Simulation summary

[PBE] YCuCoP₂ (space group I4̄m2, #119): ΔEf = -0.8 eV atom⁻¹
[PBE] Fe₄Ni₃ (space group C2/m, #12), (1 1 0) surface plane, 11.8 Å film: E_vac − EF = 4.6 eV
[PBEsol] wurtzite HgSe (space group P6₃mc, #186): ΔEf = -0.2 eV atom⁻¹; vs measured: HgSe (F-43m): formation enthalpy = -10.35 kcal/mol (298 K)
[PBE] Al₃P₂As (space group P1, #1): lattice parameter a = 3.950 Å, lattice constant b = 6.844 Å, c = 10.44 Å
[LDA] α-Ti (space group P63/mmc), (11-20) surface, 7.2 Å film: specific surface energy = 2.4 J m⁻²; vs measured: Ti (P63/mmc): mean surface energy = 1.7 J/m²
[PBEsol] L12 FeCu3 (space group Pm-3m) (remark: not the ground state): magnetization M = 0.6 μ_B/atom
[revPBE+D3(BJ)] In₃GaN₃As (space group P3m1, #156), (112̄0) surface plane, 7.1 Å film: CBM depth below vacuum = 4.3 eV
[HSE06@PBE] In2SeS (space group P63mc), sheet, 3 layers (remark: doubtful): CBM depth below vacuum = 4.3 eV